formula, space group, case, theory, remark, result
diamond cubic silicon, -, "pair made of Sb on a lattice site and S on a lattice site (SbSi–SSi), charge +1, C3v symmetry, atom: the defect's S, with 3 Si as neighbours", HSE06 at r2SCAN's lattice, -, "Einstein wavenumber ν̃_E in the stiffest direction with the remaining atoms held fixed (supercell of 64 sites, one k-point) 319 1/cm"
subsurface O_i beneath Co/Si-terminated CoSi2(110), -, "the most weakly bound atom of an adsorbed layer of 9.9 O atoms/nm² (8 per cell), with the others left on the surface, most stable site up to 2.15 Å deep", rev-vdW-DF2, "metastable, as a structure with a displaced host atom lies lower", "largest atomic displacement in the host lattice caused by all the cell's oxygen atoms together 1.13 Å; host deformation energy E_def (per cell, all O atoms combined) 5.71 eV"
"hydroxylated m-HfO2(-111) surface (OH coverage: 2.3 nm⁻² terminal, 2.3 nm⁻² bridging)", -, "band of the antisymmetric Hf-O stretch of O bonded to three Hf and Mo (mixed with the symmetric Mo-F stretch of F bonded to Hf and Mo; the 2nd highest in wavenumber of 3 such; one mode per cell) at the reacting site after the step O-MoF5* + H2O → O-MoF4(OH)* + HF (earlier: MoF6 binds at O-H and loses F as HF), 1.3 nm² cell", r2SCAN+rVV10, "such values missed their lab check in r2SCAN+rVV10; other bonds also changed, which the equation doesn't show; the product may have lower forms", harmonic frequency 538 1/cm; harmonic wavenumber with deuterium substituted for hydrogen 528 1/cm
H interstitial in an amorphous Sn-Zn mixed oxide (Sn:Zn = 2:1 by moles of metal), -, "charge -1, as a hydroxyl whose O is bonded to Sn at 2.05 Å, Sn at 2.22 Å, with the next O 1.68 Å from H", DFT (r2SCAN), a learned potential made the glass; this method's wavenumbers just missed their lab check, harmonic O–H stretch wavenumber 3037 1/cm; d_O-H 1.000 Å; QB(H) 0.62 e
the reaction IrCp(CO)2* → IrCp(CO)* + CO* on Ir(211) precovered with 5.5 H per nm², -, 1.82 nm² cell, RPBE//rev-vdW-DF2, "an adsorbate's ring lies on the surface, and has nearly left its metal", barrier height from the adsorbed reactant to the transition state 0.02 eV
GaAlSb2, P-4m2, "Si at an interstitial site (Si_i), an ordered alloy, in the growth that favours it most, with chemical potentials relative to the elements of 0 eV for Si", r2SCAN+rVV10 with HSE06 band edges, a lower state may be missing; not checked against measurements, energy of formation for net charge +2 with the electron chemical potential at the VBM 2.02 eV; energy of formation for net charge +1 with the electron chemical potential at the VBM 2.77 eV; energy of formation for net charge 0 with the electron chemical potential at the VBM 3.32 eV; energy of formation for net charge -1 with the electron chemical potential at the VBM 4.28 eV; energy of formation for net charge -2 with the electron chemical potential at the VBM 5.44 eV; ΔHf (EF = E_VBM + Eg/2) 3.11 eV
rhombohedral Bi2Se3, R-3m, Al on Bi's site, r2SCAN+rVV10 with HSE06 band edges, a further charge may be stable; this method missed its lab check, only thermodynamically stable charge state 0.00 e
a-SiO2 terminated by OH at an areal density of 4.1 nm⁻², -, "band of the O-H stretch of weakly hydrogen-bonded OH bonded to Si (one mode per cell) at the reacting site after the step O-H* + O-Hf(NEtMe)3* → (O)2Hf(NEtMe)2* + HNEtMe (earlier: Hf(NEtMe)4 binds at O-H and loses NEtMe as HNEtMe), 1.5 nm² cell", DFT-PBEsol, "such values missed their lab check in r2SCAN+rVV10; one small patch, and a learned potential made the glass; the product may have lower forms", harmonic frequency 3629 1/cm
monoclinic zirconia, P21/c, "pair made of an Y-on-Zr substitution and a C-on-O substitution (YZr–CO), charge +2, spin 1/2, on the O site with 3 Zr at a mean 2.09 Å, about C1 symmetry, nucleus: Zr with 6 O at 2.07 to 2.24 Å and 1 C at 2.31 Å, 2.31 Å from the atom with the most spin", DD-PBE0 on HSE06 geometries, -, ⁹¹Zr quadrupole coupling constant CQ 37.1 MHz; spin-up minus spin-down electron count in the atom's Voronoi cell 0.117 electrons
amorphous In-Ga-Zn oxide (In:Ga:Zn = 4:1:1), -, "O atom (bonded to 3 In and 1 Zn; 3.76 Å from the defect) at interstitial H (charge -1; as H on metal; nearest metals In at 1.8 Å, In at 3.1 Å, In at 3.4 Å, In at 3.5 Å and In at 3.5 Å)", DFT (r2SCAN), "not checked against measurements; a learned potential made the glass; usually not the lowest form at this charge; without the cell's charged background, about 0.2 eV higher per unit of positive charge; with the core hole its sign may differ", O 1s BE shift (initial state only) vs. mean O BE of the defect-free film 0.01 eV; defect-induced initial-state shift in the O 1s binding energy of the same atom -0.03 eV
4H-silicon carbide, -, "pair made of a Ti-on-Si substitution and a Mg-on-Si substitution (TiSi–MgSi), 4H polytype, charge -2, C1 symmetry, local vibrational mode: the 4th highest of 5, mostly of atoms other than the defect's Mg, in a phonon gap", DFT (r2SCAN), "its lab check passed, but had no case like this", harmonic isotopic frequency shift on replacing ²⁴Mg with ²⁶Mg at the defect's Mg site -1.6 1/cm
O monomer on monolayer MoTe2, -, -, rev-vdW-DF2, the same calculation in r2SCAN+rVV10 missed its lab check on barriers, activation energy for adatom hopping along the easiest direction 0.846 eV
"NH2/NH-terminated β-Si3N4(0001) (6.0 and 6.0 nm⁻², respectively)", -, "reaction N-H* + AlH3(NEtMe2) → N-AlH2(NEtMe2)* + H2 (first ligand exchange), 1.50 nm² cell", transition-state theory on rev-vdW-DF2//r2SCAN+rVV10, r2SCAN+rVV10 missed its lab check on barriers, log_10 k(100 °C) for barrier crossing by the adsorbed reactant (k in s⁻¹) 0.7; log_10 k(200 °C) for barrier crossing by the adsorbed reactant (k in s⁻¹) 3.3; log_10 k(300 °C) for barrier crossing by the adsorbed reactant (k in s⁻¹) 5.0; log_10 k(400 °C) for barrier crossing by the adsorbed reactant (k in s⁻¹) 6.2
(0001)-oriented α-Al2O3 with a hydroxylated surface (15.3 bridging OH sites/nm²), -, "band of the O-H stretch of hydrogen-bonded OH bonded to two Al and Hf (the higher in wavenumber of 2 such; one mode per cell) at the reacting site after the step O-H* + Hf(OMe)4 → O-Hf(OMe)3* + MeOH, 1.4 nm² cell", rev-vdW-DF2, not checked against measurements; the product may have lower forms, "integrated IR absorption intensity per cell, polarised along the surface normal 2.0 km/mol"
GaSe-supported ZrSSe layer (S-Zr-Se bottom to top) in AbbA AcB registry, -, "sites lettered from the bottom, anions in capitals, strained to a common lattice", HSE06-D3(BJ) on r2SCAN+rVV10 geometries, not checked against measurements, potential step (top vacuum minus bottom vacuum) -139.3 mV
gaseous B(iPr)Cl2, -, name: dichloro(isopropyl)borane, binary-encounter-Bethe (BEB) theory on G0W0 levels//ωB97X-D3(BJ), not checked against measurements, electron-impact ionisation rate coefficient for Maxwellian electrons at kT = 2 eV 2.5e-16 m³/s; electron-impact ionisation rate coefficient for Maxwellian electrons at kT = 3 eV 2.6e-15 m³/s; electron-impact ionisation rate coefficient for Maxwellian electrons at kT = 5 eV 2e-14 m³/s; electron-impact ionisation rate coefficient for Maxwellian electrons at kT = 10 eV 1.1e-13 m³/s
"ZnO in the flat-layer P6_3/mmc-type hexagonal structure (planarity imposed), 8.33% of cation sites occupied by Be", -, "clamped to the wurtzite phase's (0001) plane at -1% biaxial strain, one quasi-random Zn44Be4O48 cell", DFT (LDA), not checked against measurements, energy relative to the wz film 307.2 meV per formula unit
non-crystalline In–Ga–Zn oxide with [In]:[Ga]:[Zn] = 3:1:1, -, "O atom (bonded to 3 In; to 4 In without the defect; 3.62 Å from the defect) at an O vacancy holding two H (charge 0; as two H on metals; the missing O was bonded to 2 In and 1 Ga; nearest metals In at 1.8 Å, Ga at 2.0 Å, In at 2.9 Å, Zn at 3.1 Å and In at 3.3 Å)", DFT (r2SCAN), not checked against measurements; a learned potential made the glass; includes a lasting rearrangement of the glass; with the core hole its sign may differ, O 1s BE shift (initial state only) vs. mean O BE of the defect-free film 0.12 eV; defect-induced initial-state shift in the O 1s binding energy of the same atom -0.28 eV
"CF2 adsorbed on fluorinated MgO(111), with 13.1 bridging F per nm²", -, "coverage 1.09 per nm², intact", r2SCAN+rVV10, -, net Bader charge of the adsorbate 0.00 e; vacuum level shift upon adsorption -0.03 eV
W(110) with 0.9×10¹⁴ cm⁻² Cl adsorbed on the terrace, -, "etch step *WCl2 + *Cl → WCl3(g) (the W is an adatom, and takes Cl from the terrace), 1.13 nm² cell", r2SCAN+rVV10, not checked against measurements; a higher saddle may lie on the way; the open-shell product is less sure, "overall energy barrier, desorption included (largest energy rise from any state to any later state) 6.78 eV"
bare Ta(110), -, "F atom (in F4W; bonded to W, and to Ta of the surface; one of 3 alike) of reacted WF6 (split into F4W (on Ta) and 2 × F (on Ta)), coverage 0.81 per nm²", r2SCAN+rVV10, other products may be lower, fluorine–tungsten bond length 2.02 Å; F–Ta(surf) bond length 2.12 Å; height z (z = 0 at the top heavy atom of the adsorbate-free surface) 2.4 Å
the reaction HCOOH* → COOH* + H* on Pt(111), -, -, harmonic transition-state theory on optB88-vdW//rev-vdW-DF2, the same calculation in rev-vdW-DF2 missed its lab check on barriers, "log10 kf(200 °C) in s⁻¹ 6.2; log10 kf(300 °C) in s⁻¹ 7.4; log10 kf(400 °C) in s⁻¹ 8.2; log10 of the reverse rate constant in s⁻¹ at 300 °C, per site at unit coverages 4.0; log10 of the reactive sticking coefficient at 300 °C -3.6"
non-crystalline In–Ga–Zn oxide with [In]:[Ga]:[Zn] = 1:3:6, -, "In atom (bonded to 5 O; 2.68 Å from the defect) at two interstitial H from a split H2 (charge 0; as one H on metal and a hydroxyl; the metals nearest to either H are Zn at 1.7 Å, Zn at 1.8 Å, Ga at 2.3 Å, Zn at 2.5 Å and In at 2.7 Å)", DFT (r2SCAN), "such values missed their lab check, which had only other elements; a learned potential made the glass", ¹¹⁵In C_Q -196 MHz; EFG asymmetry parameter η 0.82
amorphous In-Zn-O with In:Zn = 1:3, -, "O atom (bonded to 1 In and 3 Zn; 2.74 Å from the defect) at an O vacancy holding one H (charge -1; as H on metal; the missing O was bonded to 1 In and 3 Zn; nearest metals In at 1.7 Å, Zn at 1.9 Å, Zn at 2.0 Å, Zn at 2.2 Å and Zn at 3.1 Å)", DFT (r2SCAN), "not checked against measurements; a learned potential made the glass; it may ionize in a larger cell; metals trap two of the electrons, and in HSE06 such forms are almost never as stable as charge +1; without the cell's charged background, about 0.2 eV higher per unit of positive charge; with the core hole its sign may differ", O 1s BE shift (initial state only) vs. mean O BE of the defect-free film -0.14 eV; defect-induced initial-state shift in the O 1s binding energy of the same atom -0.18 eV